DFT results

NaPd3H2 (space group Cmmm) by DFT (r2SCAN) → unscreened free-carrier plasma energy ħω_p 4.50 eV, smallest principal Drude plasma energy ħω_p 3.60 eV, localized surface plasmon resonance quality factor −ε1/ε2 at 633 nm 0.02, solar absorptance αs (opaque) 47 %, luminous transmittance of a 10 nm thick film 36 %, spectral width of the hyperbolic regime 0.00 eV
Al₄PtPd₃Y₂ (space group P4̄m2, No. 115) by DFT (r2SCAN) → unscreened free-carrier plasma energy ħω_p 5.01 eV, smallest principal Drude plasma energy ħω_p 4.11 eV, lowest plasmon frequency 14.08 eV, localized surface plasmon resonance quality factor −ε1/ε2 at 633 nm 1.2, solar absorptance αs (opaque) 32 %, luminous transmittance of a 10 nm thick film 46 %
Cu₄Rh₂La₃ (space group C2/m, No. 12) by DFT (r2SCAN) → unscreened free-carrier plasma energy ħω_p 3.12 eV, smallest principal Drude plasma energy ħω_p 2.53 eV, lowest plasmon frequency 10.47 eV, solar absorptance αs (opaque) 43 %, luminous transmittance of a 10 nm thick film 21 %, spectral width of the hyperbolic regime 0.00 eV
Al₇Mg (space group Fm3̄m, No. 225) by DFT (r2SCAN) → unscreened free-carrier plasma energy ħω_p 10.03 eV, lowest plasmon frequency 15.51 eV, localized surface plasmon resonance quality factor −ε1/ε2 at 633 nm 1.2, solar absorptance αs (opaque) 12 %, luminous transmittance of a 10 nm thick film 7 %, mean imaginary part of the interband dielectric function from 800 to 2500 nm 65
CuRhYLa (space group Amm2, No. 38) by DFT (r2SCAN) → unscreened free-carrier plasma energy ħω_p 3.80 eV, smallest principal Drude plasma energy ħω_p 3.02 eV, lowest plasmon frequency 11.68 eV, localized surface plasmon resonance quality factor −ε1/ε2 at 633 nm 0.11, solar absorptance αs (opaque) 43 %, luminous transmittance of a 10 nm thick film 28 %
Sc₄SbN₂S (space group P6̄m2, No. 187) by DFT (r2SCAN) → unscreened free-carrier plasma energy ħω_p 3.82 eV, smallest principal Drude plasma energy ħω_p 1.72 eV, lowest plasmon frequency 15.28 eV, localized surface plasmon resonance quality factor −ε1/ε2 at 633 nm 0.18, solar absorptance αs (opaque) 45 %, luminous transmittance of a 10 nm thick film 46 %
Ti4RhIn3 (space group P4/mmm) by DFT (r2SCAN) → unscreened free-carrier plasma energy ħω_p 2.95 eV, smallest principal Drude plasma energy ħω_p 1.60 eV, lowest plasmon frequency 13.32 eV, solar absorptance αs (opaque) 45 %, luminous transmittance of a 10 nm thick film 25 %, spectral width of the hyperbolic regime 0.00 eV
Cu₆MgGe₂ (space group P4/mmm, No. 123) by DFT (r2SCAN) → unscreened free-carrier plasma energy ħω_p 6.62 eV, smallest principal Drude plasma energy ħω_p 6.08 eV, lowest plasmon frequency 15.04 eV, localized surface plasmon resonance quality factor −ε1/ε2 at 633 nm 0.54, solar absorptance αs (opaque) 31 %, luminous transmittance of a 10 nm thick film 28 %